First-principles data

r2SCAN meta-GGA gives Sr4Ti3O10 [I4/mmm] (remark: or more) a heaviest principal electron mass of 50 m_e.